According to SCAN+rVV10, Hf2TiS5Se in Cm has a calculated bandgap of 0.66 eV.
At the HSE06 level, Ga$_{2}$Sr$_{2}$BaSi$_{2}$ in Immm shows a calculated bandgap of 0.00 eV.